crystal & case & functional & surface energy per unit area [J/m2] \\
\hline
marcasite-type N$_2$Ru & (100) face, 10.2 Å thin film & GGA-PBEsol & 2.55 \\